DFT results

hexagonal La2O3 in P-3m1, lanthanum-site chromium (Cr_La), charge +3, atom: O with 1 Cr at 1.65 Å and 3 La at 2.76 to 3.23 Å, 1.6 Å from the defect by r2SCAN ΔSCF (remark: such values missed their lab check; less sure, as charge may have moved towards the hole) -> core-level O 1s binding-energy shift (relative to the same site in the perfect crystal) 2.53 eV, core-level O 1s binding-energy shift (relative to the mean over O's sites in the perfect crystal) 2.66 eV, final-state (screening) part of the O 1s shift (relative to the same site in the perfect crystal) -0.63 eV
a-SiO2 on monolayer MoS2, O atom (bonded to 2 Si at 1.61 Å with an angle of 137°; 5.3 Å from the defect's centre; 6.5 Å into the amorphous SiO2 from the interface) at an O vacancy (charge 0; 1.8 Å into the amorphous SiO2 from the interface) in a stack by HSE06 ΔSCF on HSE06+D3(BJ) geometries (remark: atoms' shifts narrowly missed their lab check; one small model of the interface) -> core-level O 1s binding-energy shift (relative to the same atom without the defect) -0.09 eV
monoclinic HfO2(001) on amorphous SiO2, O atom (bonded to 1 Si at 1.69 Å and 2 Hf at 2.14 to 2.19 Å; 2.7 Å from the defect's centre; 0.1 Å into the monoclinic HfO2 from the interface) at an O vacancy with added N (charge -1; 0.3 Å into the monoclinic HfO2 from the interface) in a stack by r2SCAN ΔSCF on HSE06 geometries (remark: atoms' shifts narrowly missed their lab check; one small model of the interface) -> core-level O 1s binding-energy shift (relative to the same atom without the defect) -0.64 eV
amorphous Al2O3/amorphous InGaZn4O7 heterostructure, O atom (bonded to 1 H at 0.97 Å and 3 Al at 1.98 to 2.10 Å; bonded to the added H; 1.7 Å into the amorphous Al2O3 from the interface) at an O vacancy with added 2 H (charge +4; 0.1 Å into the amorphous InGaZn4O7 from the interface) in a stack by PBEsol ΔSCF on HSE06 geometries (remark: atoms' shifts narrowly missed their lab check; one small model of the interface; includes a wider rearrangement of the stack; the passivant doesn't stay bonded at the defect) -> core-level O 1s binding-energy shift (relative to the mean line inside the amorphous Al2O3 without the defect) 2.60 eV, initial-state part of the O 1s shift (relative to the mean line inside the amorphous Al2O3 without the defect) 2.52 eV, final-state (screening) part of the O 1s shift (relative to the mean line inside the amorphous Al2O3 without the defect) 0.08 eV
amorphous In-Ga-Zn-O (In:Ga:Zn = 5:1:3), O atom (neighbours Zn at 1.97 Å (which has 4 O), In at 2.18 Å (5 O), In at 2.20 Å (6 O), In at 2.25 Å (6 O)), defect-free, melt-quenched sample 5 by HSE06 ΔSCF on r2SCAN geometries (remark: not checked against measurements; a learned potential made the glass) -> core-level O 1s binding-energy shift (relative to its element's mean in the defect-free film) -0.19 eV
adsorbate-free Co(0001), O atom (bonded to H and C) of intact adsorbed EtCOOH, surface coverage 1.19 nm⁻² by RPBE ΔSCF on r2SCAN+rVV10 geometries (remark: not checked against measurements) -> core-level O 1s binding-energy shift (relative to O bonded to H and C in gaseous EtCOOH, after adding the adsorbate-free surface's work function) -1.58 eV
amorphous Al2O3 between TaN(001) electrodes with 4.8 more O per nm², O atom (bonded to 3 Al at 1.75 to 1.84 Å; 2.8 Å from the defect's centre; 3.6 Å into the amorphous Al2O3 from the electrode's outer plane) at interstitial O (2.0 Å into the amorphous Al2O3 from the electrode's outer plane) in a stack by r2SCAN ΔSCF (remark: atoms' shifts narrowly missed their lab check; one small model of the interface; the stack has a lower, rebuilt form; includes a wider rearrangement of the stack; atoms move off their sites; the shift's zero is unsure by a few tenths of an eV) -> core-level O 1s binding-energy shift (relative to the mean line 3 to 5.5 Å from the metal in the amorphous Al2O3 without the defect) -0.93 eV
pristine monoclinic HfO2(-111), O atom (bonded to H and O; donating an H bond to O) of intact adsorbed H2O2, surface coverage 0.76 nm⁻² by PBEsol ΔSCF on r2SCAN+rVV10 geometries (remark: not checked against measurements; at best metastable, as a reacted form is lower; less sure, as electrons probably drifted into a level that the hole pulls down) -> core-level O 1s binding-energy shift (relative to O bonded to H and O in gaseous H2O2) -2.86 eV